formula	space group	method	remark	result
Cr1 Cu1 Te2	R3m	r2SCAN	the magnetic order is undecided	largest atomic moment 3.27 μB; magnetisation 0.37 T; size of the spin polarisation at Fermi level 68 %; lead of parallel spins over the best other order 4 meV per magnetic atom
O9 Y1 Zr4	P1	r2SCAN	the magnetic order is undecided	largest atomic moment 0.16 μB; magnetisation 0.07 T; lead of parallel spins over the best other order 0.0 meV per magnetic atom
Fe1 Li6 Ni9 O20	P-1	r2SCAN+U	-	largest atomic moment 3.91 μB; magnetisation 0.00 T; lead of parallel spins over the best other order -9 meV per magnetic atom
MnRhSi	Pnma	r2SCAN	-	largest atomic moment 3.76 μB; magnetisation 1.07 T; size of the spin polarisation at Fermi level 7 %; lead of parallel spins over the best other order 4 meV per magnetic atom
Ag5 Cr2 F12	P-1	r2SCAN	-	largest atomic moment 2.19 μB; magnetisation 0.22 T; size of the spin polarisation at Fermi level 100 %; lead of parallel spins over the best other order 14 meV per magnetic atom
Ca3 La1	P4/nmm	r2SCAN	the magnetic order is undecided	largest atomic moment 0.14 μB; magnetisation 0.01 T; size of the spin polarisation at Fermi level 7 %; lead of parallel spins over the best other order 4 meV per magnetic atom
Al1 Co2 Fe2	R-3m	r2SCAN	-	largest atomic moment 2.84 μB; magnetisation 1.71 T; size of the spin polarisation at Fermi level 24 %; lead of parallel spins over the best other order 178 meV per magnetic atom
Eu1 Nd2 S4	I-42d	r2SCAN+rVV10	4f moments left out; the magnetic order is undecided	largest atomic moment 6.74 μB; magnetisation 0.51 T; lead of parallel spins over the best other order 0.0 meV per magnetic atom